Calculated properties

[r2SCAN meta-GGA] SeSn3Zr5 [P63/mcm, #193], (0001) surface, terminated by half a layer of Zr2Se, with Zr3Sn3 beneath: outer atoms move out from slab middle (Zr) = -0.29 Å, outer atoms move out from slab middle (Se) = 0.18 Å
[HSE06 hybrid DFT] Gd5O24Y11 [P1, #1], (-311) surface, terminated by 3 O, with 3 O, 3 O, 3 O and Gd2Y4 beneath, from the bulk band edges: ionization energy = 6.71 eV